Computed values

BaPd3Cu2 [P6/mmm] (face: (1 0 0)) was studied in r2SCAN+rVV10, where its surface energy of the most stable (100) termination equals 1.07 J/m² and its electron work function ϕ of the (100) facet in its energetically favoured termination equals 2.97 eV.
Within r2SCAN meta-GGA, La3Ni2Sn3 [Cmcm] (face: (1 0 0)) is found to have a surface energy of the most stable (100) termination of 1.05 J/m².
Within r2SCAN meta-GGA, Ca2Ni3O8 [C2/m, No. 12] (face: (1 0 0)) is found to have a surface energy of the most stable (100) termination of 1.14 J/m².
Zr5Sn3B [P6_3/mcm, No. 193] (face: (1 0 0)) was studied in r2SCAN meta-GGA, where its surface energy of the most stable (100) termination equals 1.41 J/m² and its electron work function ϕ of the (100) facet in its energetically favoured termination equals 4.33 eV.
Within r2SCAN meta-GGA, Zr2N [P4_2/mnm, No. 136] (face: (1 0 0)) is found to have a surface energy of the most stable (100) termination of 2.00 J/m² and an electron work function ϕ of the (100) facet in its energetically favoured termination of 3.74 eV.
ThCu4Au [F-43m, No. 216] (face: (1 0 0)) was studied in DFT (PBEsol), where its surface energy of the most stable (100) termination equals 1.59 J/m² and its electron work function ϕ of the (100) facet in its energetically favoured termination equals 2.84 eV.
Zr5SiSb3 [P6_3/mcm, No. 193] (face: (1 0 0)) was studied in r2SCAN+rVV10, where its surface energy of the most stable (100) termination equals 0.89 J/m² and its electron work function ϕ of the (100) facet in its energetically favoured termination equals 4.27 eV.
Ca2Mn3O8 [C2/m, No. 12] (face: (1 0 0)) was studied in r2SCAN meta-GGA, where its surface energy of the most stable (100) termination equals 1.14 J/m².
Within r2SCAN meta-GGA, Zr5As2Te4 [C2/m, No. 12] (face: (1 0 0)) is found to have a surface energy of the most stable (100) termination of 0.14 J/m² and an electron work function ϕ of the (100) facet in its energetically favoured termination of 5.21 eV.
Within r2SCAN meta-GGA, Zr4Co2Cd2In3 [P2/m] (face: (1 0 0)) is found to have a surface energy of the most stable (100) termination of 0.92 J/m² and an electron work function ϕ of the (100) facet in its energetically favoured termination of 4.00 eV.
Within r2SCAN meta-GGA, Th3Sn [Pm-3m, No. 221] (face: (1 0 0)) is found to have a surface energy of the most stable (100) termination of 0.98 J/m² and an electron work function ϕ of the (100) facet in its energetically favoured termination of 3.26 eV.
Ba3ZnIr2O9 [P63/mmc] (face: (1 0 0)) was studied in r2SCAN meta-GGA, where its surface energy of the most stable (100) termination equals 0.63 J/m² and its electron work function ϕ of the (100) facet in its energetically favoured termination equals 3.57 eV.